Simulation summary

Calculations on Ti8Mo2Mn [C2/m] with r2SCAN yield a Ti 3d partial density of states at the Fermi level per eV per Ti atom of 1.01, a Mo 4d partial density of states at the Fermi level per eV per Mo atom of 0.50 and a Mn 3d partial density of states at the Fermi level per eV per Mn atom of 0.60.

Calculations on La3AgAu3 [Imm2] with r2SCAN yield a La 5d partial density of states at the Fermi level per eV per La atom of 1.06, a La 4f partial density of states at the Fermi level per eV per La atom of 0.12, an Ag 4d partial density of states at the Fermi level per eV per Ag atom of 0.028 and an Au 5d partial density of states at the Fermi level per eV per Au atom of 0.043.

Calculations on Y8Si3Te3Se [R-3m] with r2SCAN+rVV10 yield an Y 4d partial density of states at the Fermi level per eV per Y atom of 0.59, a Si 3p partial density of states at the Fermi level per eV per Si atom of 0.10, a Te 5s partial density of states at the Fermi level per eV per Te atom of 0.002, a Te 5p partial density of states at the Fermi level per eV per Te atom of 0.059 and a Se 4p partial density of states at the Fermi level per eV per Se atom of 0.017.

Calculations on Cr6CN3 [P1] with r2SCAN yield a Cr 3d partial density of states at the Fermi level per eV per Cr atom of 0.33, a C 2p partial density of states at the Fermi level per eV per C atom of 0.066 and a N 2p partial density of states at the Fermi level per eV per N atom of 0.044.

With r2SCAN, we obtain for Ti4CN2 [Cmcm] a Ti 3d partial density of states at the Fermi level per eV per Ti atom of 0.42, a C 2p partial density of states at the Fermi level per eV per C atom of 0.035 and a N 2p partial density of states at the Fermi level per eV per N atom of 0.051.

Calculations on ordered Zr0.5Ti0.5In [P4/mmm] with r2SCAN yield a Zr 4d partial density of states at the Fermi level per eV per Zr atom of 1.01, a Ti 3d partial density of states at the Fermi level per eV per Ti atom of 0.99, an In 5s partial density of states at the Fermi level per eV per In atom of 0.016 and an In 5p partial density of states at the Fermi level per eV per In atom of 0.15.

With r2SCAN, we obtain for Ti4NiPd [P4/mmm] a Ti 3d partial density of states at the Fermi level per eV per Ti atom of 0.62, a Ni 3d partial density of states at the Fermi level per eV per Ni atom of 0.40 and a Pd 4d partial density of states at the Fermi level per eV per Pd atom of 0.23.

With r2SCAN, we obtain for L10 FePd [P4/mmm] a Fe 3d partial density of states at the Fermi level per eV per Fe atom of 0.79 and a Pd 4d partial density of states at the Fermi level per eV per Pd atom of 0.17.

With r2SCAN, we obtain for Sr2Pd6BiP [Pmmn] a Sr 4d partial density of states at the Fermi level per eV per Sr atom of 0.15, a Pd 4d partial density of states at the Fermi level per eV per Pd atom of 0.20, a Bi 6s partial density of states at the Fermi level per eV per Bi atom of 0.012, a Bi 6p partial density of states at the Fermi level per eV per Bi atom of 0.32 and a P 3p partial density of states at the Fermi level per eV per P atom of 0.34.

With r2SCAN, we obtain for Mg3Ag3Au2 [Pmmm] an Ag 4d partial density of states at the Fermi level per eV per Ag atom of 0.032 and an Au 5d partial density of states at the Fermi level per eV per Au atom of 0.047.

With r2SCAN, we obtain for Ca4TlPb3 [P4/mmm] a Ca 3d partial density of states at the Fermi level per eV per Ca atom of 0.23, a Tl 6s partial density of states at the Fermi level per eV per Tl atom of 0.044, a Tl 6p partial density of states at the Fermi level per eV per Tl atom of 0.46, a Pb 6s partial density of states at the Fermi level per eV per Pb atom of 0.045 and a Pb 6p partial density of states at the Fermi level per eV per Pb atom of 0.51.

With r2SCAN+rVV10, we obtain for CrPo2 [Pnnm] a Cr 3d partial density of states at the Fermi level per eV per Cr atom of 0.55 and a Po 6p partial density of states at the Fermi level per eV per Po atom of 0.49.